1. a shorted capacitor of polar (Pca21) Hf0.5Zr0.5O2 (001) between Hf(0001) electrodes, 8 cation planes thick, ordered alloy, hcp Hf strained to fit the film, abrupt single-domain model, polarization counted from cubic fluorite, polarized from bottom to top, with one O moved from the film's outermost layer into the electrode at the top interface, one per 79 Å², neutral cell, planes counted from the interface that the polarization points away from: r2SCAN+rVV10 (remark: not checked against measurements; the electrode is strained by up to 5.1%) ΔE_band relative to EF at cation plane no. 7 (defective − defect-free) -0.17 eV, ΔE_band relative to EF at cation plane no. 8 (defective − defect-free) -0.04 eV
2. a shorted capacitor of polar (Pca21) Hf0.5Zr0.5O2 (001) between Mo(110) electrodes, 8 cation planes thick, ordered alloy, bcc Mo strained to fit the film, abrupt single-domain model, polarization counted from cubic fluorite, polarized from bottom to top, with one added H atom between cation planes 4 and 5 from the bottom, one per 79 Å², neutral cell, planes counted from the interface that the polarization points away from: r2SCAN+rVV10 (remark: not checked against measurements) ΔE_band relative to EF at cation plane no. 7 (defective − defect-free) -0.03 eV, ΔE_band relative to EF at cation plane no. 8 (defective − defect-free) 0.02 eV
3. Ru/o-Hf₀.₅Zr₀.₅O₂/Ru stack in short circuit ((001)-oriented Pca2_1 film, (0001)-oriented metal), 8 cation planes thick, ordered alloy, hcp Ru strained to fit the film, abrupt single-domain model, polarization counted from cubic fluorite, polarized from bottom to top, with one O moved from the film's outermost layer into the electrode at the bottom interface, one per 79 Å², neutral cell, planes counted from the interface that the polarization points away from: r2SCAN+rVV10 (remark: not checked against measurements; the electrode is strained by up to 5.9%) ΔE_band relative to EF at cation plane no. 7 (defective − defect-free) -0.01 eV, ΔE_band relative to EF at cation plane no. 8 (defective − defect-free) 0.01 eV
4. short-circuited Mo(110)/wurtzite Al₀.₆₇Sc₀.₃₃N(0001)/Mo(110) capacitor, 8 cation planes thick, ordered alloy with zigzag chains of the rarer cation, bcc Mo strained to fit the film, abrupt single-domain model, polarized from bottom to top, with one N vacancy in the layer of cation plane 2 from the bottom, one per 83 Å², neutral cell, planes counted from the interface that the polarization points away from: r2SCAN+rVV10 (remark: not checked against measurements) ΔE_band relative to EF at cation plane no. 7 (defective − defect-free) -0.01 eV, ΔE_band relative to EF at cation plane no. 8 (defective − defect-free) 0.00 eV
5. short-circuited Pt(111)/wurtzite Al₀.₆₇Sc₀.₃₃N(0001)/Pt(111) capacitor, 8 cation planes thick, ordered alloy with zigzag chains of the rarer cation, fcc Pt strained to fit the film, abrupt single-domain model, polarized from bottom to top, with one added N atom in the layer of cation plane 5 from the bottom, one per 55 Å², neutral cell, planes counted from the interface that the polarization points away from: r2SCAN+rVV10 (remark: not checked against measurements) ΔE_band relative to EF at cation plane no. 7 (defective − defect-free) 0.15 eV, ΔE_band relative to EF at cation plane no. 8 (defective − defect-free) 0.07 eV
6. a shorted capacitor of polar (Pca21) Hf0.5Zr0.5O2 (001) between W(110) electrodes, 8 cation planes thick, ordered alloy, bcc W strained to fit the film, abrupt single-domain model, polarization counted from cubic fluorite, polarized from bottom to top, with one added H atom in the bottom electrode, one per 79 Å², neutral cell, planes counted from the interface that the polarization points away from: r2SCAN+rVV10 (remark: not checked against measurements) ΔE_band relative to EF at cation plane no. 7 (defective − defect-free) 0.00 eV, ΔE_band relative to EF at cation plane no. 8 (defective − defect-free) 0.00 eV